Computed values

[r2SCAN meta-GGA] NbN in P-6m2, interstitial Li (remark: not checked against measurements): dissolution energy of Li, referenced to bulk Li = 2.58 eV
[RPBE on r2SCAN geometries] AlV2C in P63/mmc, No. 194, point defect Y_Al (remark: not checked against measurements): solution energy of Y relative to bulk Y and bulk Al = 2.13 eV
[PBEsol on r2SCAN geometries] one Au interstitial in carbon-doped oxide (SiCOH) with one in four bridges being CH2, charge +1, Fermi level at mid-gap, mean over cells' lowest sites (remark: not checked against measurements; the glass is a bond-switching model): E_sol (ref. bulk Au) = 3.51 eV, solution energy relative to a free gold atom = -0.22 eV
[RPBE on r2SCAN geometries] Mo3Si in Pm-3n, Nb on Si's site, rich limits set by the pure elements or spontaneous vacancies, ignoring other compounds (remark: not checked against measurements): Nb impurity formation energy in the Mo-rich limit, referenced to bulk Nb = 0.86 eV, Nb impurity formation energy in the Si-rich limit, referenced to bulk Nb = 2.08 eV
[RPBE on r2SCAN geometries] Nb2N in P-31m, No. 162, point defect Pd_Nb, rich limits set by the pure elements or spontaneous vacancies, ignoring other compounds (remark: not checked against measurements): Pd impurity formation energy in the Nb-rich limit, referenced to bulk Pd = 2.20 eV, Pd impurity formation energy in the N-rich limit, referenced to bulk Pd = 0.98 eV
[DD-PBE0 on r2SCAN geometries] an extra Ir atom in amorphous WO3, charge +1, Fermi level at mid-gap, mean over cells' lowest sites (remark: not checked against measurements; a learned potential made the glass; charge or spin leaves the guest in some cells; an electronic state is unsure): solution energy relative to a free iridium atom = -5.95 eV
[optB86b-vdW on r2SCAN geometries] TiC in Fm-3m, No. 225, point defect Li_Ti, rich limits set by the pure elements or spontaneous vacancies, ignoring other compounds (remark: not checked against measurements): Li impurity formation energy in the Ti-rich limit, referenced to bulk Li = 4.92 eV, Li impurity formation energy in the C-rich limit, referenced to bulk Li = 4.06 eV
[optB86b-vdW on r2SCAN geometries] TiSi in Pnma, No. 62, point defect Ag_Ti (remark: not checked against measurements): solution energy of Ag relative to bulk Ag and bulk Ti = 3.33 eV
[PBEsol on r2SCAN geometries] additional tin atom in the amorphous Si2N2O matrix, charge 0, mean over cells' lowest sites (remark: not checked against measurements; a learned potential made the glass; the guest binds to a flaw of the glass in some cells): E_sol (ref. bulk Sn) = 1.35 eV, solution energy relative to a free tin atom = -2.22 eV
[r2SCAN meta-GGA] Ni2Si in Pnma, No. 62, P bound to the Si vacancy, P next to 9 Ni, including the vacancy's formation, P taken from P2 gas, removed Si referred to the pure element (remark: not checked against measurements): solution energy without ZPE correction = -0.58 eV, ZPE-corrected solution energy = -0.54 eV
[RPBE on r2SCAN geometries] TiN in Fm-3m, No. 225, point defect Bi_Ti, rich limits set by the pure elements or spontaneous vacancies, ignoring other compounds (remark: not checked against measurements): Bi impurity formation energy in the Ti-rich limit, referenced to bulk Bi = 8.10 eV, Bi impurity formation energy in the N-rich limit, referenced to bulk Bi = 6.33 eV
[r2SCAN+rVV10 on r2SCAN geometries] added Ir atom in hydrogenated amorphous silicon carbide with 42% H (SiC:H), charge 0, mean over cells' lowest sites (remark: not checked against measurements; the glass is a bond-switching model; charge or spin leaves the guest in some cells): E_sol (ref. bulk Ir) = 0.78 eV, solution energy relative to a free iridium atom = -6.80 eV
[r2SCAN meta-GGA] additional ruthenium atom in the amorphous Y2O3 matrix, charge +1, Fermi level at mid-gap, mean over cells' lowest sites (remark: not checked against measurements; a learned potential made the glass; the glass settled further in some cells): E_sol (ref. bulk Ru) = 2.73 eV, solution energy relative to a free ruthenium atom = -3.54 eV
[HSE06 on r2SCAN geometries] additional cobalt atom in the amorphous GeO2 matrix, charge +1, Fermi level at mid-gap, mean over cells' lowest sites (remark: not checked against measurements; a learned potential made the glass): solution energy relative to a free cobalt atom = -3.54 eV
[RPBE on rescaled r2SCAN geometries] Au in Fm-3m, No. 225, bound vacancy–fluorine pair, F next to 12 Au, including the vacancy's formation, F taken from F2 gas (remark: not checked against measurements; it has a very soft mode at the vacancy, so its vibrations are rough): solution energy including r2SCAN zero-point energy = -0.74 eV
[RPBE on r2SCAN geometries] AlTi2N in P63/mmc, No. 194, point defect Pt_Ti (remark: not checked against measurements): solution energy of Pt relative to bulk Pt and bulk Ti = 1.73 eV
[RPBE on r2SCAN geometries] Ni3Si in Pm-3m, No. 221, point defect Pt_Si, rich limits set by the pure elements or spontaneous vacancies, ignoring other compounds (remark: not checked against measurements): Pt impurity formation energy in the Ni-rich limit, referenced to bulk Pt = 0.69 eV, Pt impurity formation energy in the Si-rich limit, referenced to bulk Pt = 2.39 eV
[PBEsol on r2SCAN geometries] MoC in P-6m2, No. 187, point defect Au_Mo (remark: not checked against measurements): solution energy of Au relative to bulk Au and bulk Mo = 4.81 eV
[PBEsol on r2SCAN geometries] Ti5Si3 in P63/mcm, No. 193, point defect Ge_Ti, the lowest of the inequivalent sites, rich limits set by the pure elements or spontaneous vacancies, ignoring other compounds (remark: not checked against measurements): Ge impurity formation energy in the Ti-rich limit, referenced to bulk Ge = 1.94 eV, Ge impurity formation energy in the Si-rich limit, referenced to bulk Ge = 0.60 eV
[PBEsol on rescaled r2SCAN geometries] Al2Au in Fm-3m, No. 225, point defect S_i, most stable site, S takes a site of Au and pushes that atom out, S next to 4 Al, host Au displaced off the lattice sites, S taken from H2S with release of H2 (remark: not checked against measurements; the lowest interstitial has a host atom off its site, which may take a high barrier to reach; in the undisturbed crystal it would dissolve less, bind to vacancies more strongly and perhaps move faster): solution energy without ZPE correction = 1.83 eV, solution energy including r2SCAN zero-point energy = 1.73 eV
[r2SCAN meta-GGA] Pd in Fm-3m, No. 225, point defect I_i, most stable site, I next to 10 Pd, host Pd displaced off the lattice sites, I taken from HI with release of H2 (remark: not checked against measurements; run without spin, though r2SCAN would give the crystal moments; the small cell strains the interstitial, raising its energy): solution energy without ZPE correction = 4.24 eV, ZPE-corrected solution energy = 4.27 eV
[HSE06 on r2SCAN geometries] additional indium atom in the amorphous Y2O3 matrix, charge 0, mean over cells' lowest sites (remark: not checked against measurements; a learned potential made the glass): solution energy relative to a free indium atom = -0.18 eV
[RPBE on r2SCAN geometries] RhSi in Pnma, No. 62, point defect Sb_Rh, rich limits set by the pure elements or spontaneous vacancies, ignoring other compounds (remark: not checked against measurements): Sb impurity formation energy in the Rh-rich limit, referenced to bulk Sb = 3.91 eV, Sb impurity formation energy in the Si-rich limit, referenced to bulk Sb = 2.33 eV
[r2SCAN meta-GGA] an extra Ta atom in amorphous W50Si20N30, relaxed from the largest voids, mean over sites (remark: not checked against measurements; a learned potential made the glass; an estimate, as the glass settled further at some sites): E_sol (ref. bulk Ta) = -0.97 eV
[r2SCAN+rVV10 on r2SCAN geometries] an extra Mo atom in amorphous As2Se3, charge +3, Fermi level at mid-gap, mean over cells' lowest sites (remark: not checked against measurements; a learned potential made the glass; the guest binds to a flaw of the glass in some cells): E_sol (ref. bulk Mo) = 1.35 eV, solution energy relative to a free molybdenum atom = -4.64 eV
[optB86b-vdW on r2SCAN geometries] HfB2 in P6/mmm, No. 191, point defect Ti_Hf (remark: not checked against measurements; may not be converged with the cell's size): solution energy of Ti relative to bulk Ti and bulk Hf = 0.10 eV
[optB86b-vdW on r2SCAN geometries] NbSi2 in P6222, No. 180, point defect Sb_i (remark: not checked against measurements; it pushes an atom of Si off its site): dissolution energy of Sb, referenced to bulk Sb = 4.40 eV
[RPBE on rescaled r2SCAN geometries] ZrSi2 in Cmcm, B trapped at a vacancy of Zr, B next to 3 Si and 1 Zr, host Si displaced off the lattice sites, including the vacancy's formation, B taken from α-rhombohedral B, removed Zr referred to the pure element (remark: not checked against measurements): solution energy without ZPE correction = 4.26 eV
[RPBE on r2SCAN geometries] IrO2 in P42/mnm, interstitial Fe (remark: not checked against measurements): dissolution energy of Fe, referenced to bulk Fe = 2.19 eV
[RPBE on r2SCAN geometries] ZrB2 in P6/mmm, No. 191, point defect Cr_Zr, rich limits set by the pure elements or spontaneous vacancies, ignoring other compounds (remark: not checked against measurements; may not be converged with the cell's size): Cr impurity formation energy in the Zr-rich limit, referenced to bulk Cr = 3.23 eV, Cr impurity formation energy in the B-rich limit, referenced to bulk Cr = 0.24 eV
[r2SCAN meta-GGA] an extra V atom in amorphous Ru70Ta30, relaxed from the largest voids, mean over sites (remark: not checked against measurements; a learned potential made the glass): E_sol (ref. bulk V) = -0.45 eV
[PBEsol on r2SCAN geometries] Al in Fm-3m, Bi on Al's site (remark: not checked against measurements): dissolution energy of Bi, referenced to bulk Bi = 1.65 eV